Calculated properties

At the r2SCAN+rVV10 level, Sb4As2Te3 (#12) shows a ρ_calc of 6.45 g cm⁻³, a formation energy ΔEcp relative to the most competing phases of 64 meV per atom, a cohesive energy Ec of 2.77 eV atom⁻¹ and a total DOS at the Fermi energy of 0.28 per eV per atom.